Computed values

[HSE06@PBE] hexagonal ordered InSe0.5S0.5 [P63mc], at 2 GPa: theoretical direct band gap = 1.338 eV
[HSE06@PBE] Ta3NbO10 [Pm]: theoretical direct band gap = 4.519 eV
[PBE+D3(BJ)] Al2SeS [P-6m2]: theoretical direct band gap = 2.353 eV
[HSE06@PBE] GeS, two-dimensional (2D) nanosheet: theoretical direct band gap = 2.048 eV
[HSE06 hybrid DFT] ordered Sn0.5Ge0.5Sb2Te4, two-dimensional (2D) nanosheet, +1.6% uniaxial strain in its plane, at right angles to a shortest lattice vector, other dimensions held (remark: doubtful: the step to a band edge, which was taken from another method's bands, may not hold here): theoretical direct band gap = 0.473 eV
[HSE06@PBE] tetragonal ordered BaHf0.5Zr0.5O3 [P4/mmm], +0.75% uniaxial strain along [001]: theoretical direct band gap = 5.386 eV
[HSE06@PBE] Ruddlesden–Popper Li2SrNb2O7 [Cmcm], +1.5% biaxial strain in the (001) plane, other dimensions held: theoretical direct band gap = 3.669 eV
[GW (G0W0@PBEsol)] tetragonal ordered Mg0.5Zn0.5Te [P-4m2]: theoretical direct band gap = 2.375 eV
[HSE06 hybrid DFT] 2H-SnS2 [P-3m1]: theoretical direct band gap = 2.678 eV; vs experimental value: smallest direct gap 2.88 eV (CdI2 type, single crystal, forbidden direct transitions, optical absorption)
[revPBE] rhombohedral CdCO3 [R-3c], on the lattice of MnCO3: theoretical direct band gap = 4.408 eV
[r2SCAN meta-GGA] trigonal ordered W0.5Mo0.5Se0.5Te1.5 [P3m1], -3% biaxial strain in the (0001) plane: theoretical direct band gap = 1.061 eV
[TASK] orthorhombic ordered Ga0.5Al0.5As0.5P0.5 [Pmm2], at 4.5 GPa: theoretical direct band gap = 2.348 eV
[WC] cubic LiZnP [F-43m], +2.25% uniaxial strain along [110]: theoretical direct band gap = 1.456 eV
[PBE0@PBE] orthorhombic ordered Ga0.75Al0.25P [Amm2]: theoretical direct band gap = 2.916 eV
[HSE06 hybrid DFT] AlB2N3 [P63/mmc]: theoretical direct band gap = 3.651 eV
[PBE0@PBE] rhombohedral ordered AlAs0.5Sb0.5 [R3m]: theoretical direct band gap = 1.709 eV
[GFN1-xTB (tight binding)] monoclinic GeCSi10 [Cm], +3.38% shear strain between [010] and [001]: theoretical direct band gap = 0.155 eV
[HSE06 hybrid DFT] CuCl, sheet: theoretical direct band gap = 3.312 eV
[HSE06 hybrid DFT] orthorhombic GaAlNP [Pmc21]: theoretical direct band gap = 1.615 eV
[PBEsol0] LiNa2CuSe2 [P-6m2]: theoretical direct band gap = 2.154 eV
[DFT (PBE)] 2H-CuAlO2: theoretical direct band gap = 2.540 eV
[WC] tetragonal Ga3PAs2 [I-4m2]: theoretical direct band gap = 0.469 eV
[DFT (PBEsol)] Y2CdS4 thiospinel, +0.5% biaxial strain in the (001) plane: theoretical direct band gap = 0.967 eV
[mBJ] orthorhombic ordered Sn0.5Ge0.25Si0.25O2 [Cmm2]: theoretical direct band gap = 3.073 eV
[HSE06@PBE] monoclinic HfSnO4 [P21/c]: theoretical direct band gap = 4.396 eV
[HSE06@PBE] ZrSiC2 [P63mc]: theoretical direct band gap = 1.337 eV
[HSE06@PBE] tetragonal MgSnS2 [P4/nmm], at 2 GPa: theoretical direct band gap = 1.772 eV
[DFT (PBEsol)] triclinic Mg4ZrSnSi2N8 [P1]: theoretical direct band gap = 2.833 eV
[HSE06@PBE] orthorhombic NaGe2N3 [Cmc21], -0.75% uniaxial strain along [010]: theoretical direct band gap = 3.760 eV
[DFT (PBE)] orthorhombic BaPbSn2O6 [Amm2]: theoretical direct band gap = 1.672 eV
[HSE06@PBE] Sr2ZrHfO6 [Cm]: theoretical direct band gap = 5.840 eV
[PBE0] rhombohedral ordered KTa0.5Nb0.5O3 [R3m]: theoretical direct band gap = 4.322 eV